AM05 predicts that Hf3Zr6Ti3Fe2Se4 (P31m, No. 157) (remark: doubtful: it includes the strain energy of another functional's geometry) has a mixing energy relative to Hf3Zr3FeSe2 and Zr3Ti3FeSe2 in the P31m structure of 29.32 meV per atom.